Simulation summary

[r2SCAN+SOC] Pd4Te (101) surface (P-42_1c, #114), film thickness 7.9 Å (remark: doubtful: it includes the strain energy of another functional's geometry): surface energy σ = 1.12 J/m²
[SevenNet-l3i5 (machine-learned potential)] PtPd3Cu3 (10-11) surface (R-3, #148), film thickness 11.0 Å: surface energy σ = 1.46 J/m²
[PBEsol] KFeAgF6 (C2), (100) surface, 11.8 Å film: surface energy σ = 0.30 J/m²
[PBEsol] Li4CaSb2 (10-11) surface (R-3m, #166), film thickness 7.9 Å: surface energy σ = 0.63 J/m²